* Sc2Ni2In [P4/mbm], (100) surface, 7.1 Å film: DFT-r2SCAN average distance from each atom to its closest neighbor 2.565 Å, film thickness (nucleus to nucleus) 5.659 Å, shortest interatomic distance 2.507 Å
* AsN2PV4 [P-6m2, No. 187], (11-20) face, 6.0 Å thin film: DFT-r2SCAN average distance from each atom to its closest neighbor 2.048 Å, film thickness (nucleus to nucleus) 5.663 Å, shortest interatomic distance 1.889 Å